At the LDA level, a 2D form of ordered InSe₀.₅S₀.₅ (R3m) (3 ML) shows a calculated smallest direct gap of 0.901 eV.

At the vdW-DF-cx level, Cr3Si (Fm-3m) shows a net magnetization of 0.16 Bohr magnetons per atom.

According to PBE, CaRh₂O₄ (Fd3̄m) has a shear modulus (VRH average) of 32.13 GPa, a Hill-averaged Young's modulus of 90.27 GPa, an elastic modulus C11 of 174.4 GPa, an elastic modulus C12 of 149.6 GPa, an elastic modulus C44 of 59.49 GPa and a highest zone-center phonon frequency of the computed cell of 592.5 cm^-1.

At the PBEsol level, MoW₂O₉ (P3̄m1) (remark: doubtful: the cell and its end members may not have kept one structure) shows a mixing energy relative to WO₃ and MoO₃ in the Pm3̄m structure of 1.488 meV atom⁻¹.

At the PBE level, Ga at the Cd position (Ga_Cd) (next to 1 S and 3 Se) in HgCd₂S₂Se (P3m1) (1 out of 8) shows an energy of substitution of 0.32 eV.

According to PBEsol, GaAlN2 (C222) (under -1.5% of biaxial strain in the (110) plane ({100} on the underlying cubic axes)) has a calculated largest E_g near the Fermi energy of 2.847 eV and a calculated energy gap between occupied and unoccupied states of 2.847 eV.

According to MACE-MPA-0 (machine-learned potential), a neutral native P interstitial (Pᵢ) in ordered AlP₀.₅As₀.₅ (R3m) (in-plane biaxial strain of -1%, (0001) orientation (pseudocubic {111}), 28-atom simulation cell, elemental phases as reference) has a formation energy E_f of 2.78 eV.

At the PBEsol level, the (11-20) surface of LiNbO2 (P63/mmc) (4.4 Å film) shows a calculated bandgap of 0.00 eV.

According to PBE, the (110) surface of Na2S (Fm-3m) (15.8 Å film) has an E_vac − E_CBM of 2.22 eV.

At the LDA level, a neutral S monovacancy (V_S) in a sheet of molybdenum(IV) sulfide (in-plane strain ε_xx = ε_yy = +1.5%, 36 atoms per cell) shows an E_vac − E_CBM of 4.99 eV.

According to HSE06@PBE, a (112̄0)-oriented surface of HCdOCl (P6₃mc) (3.7 Å thick) has an E_vac − E_CBM of 3.70 eV.

According to RPBE, TiV3O8 (C2/m) has an electronic DOS in a window of about ±0.4 eV centered on the Fermi energy of 0.485 states/eV per atom, a spin polarization near the Fermi level of 89.26 % and a maximum spin magnetic moment on a single atom of 1.009 Bohr magnetons.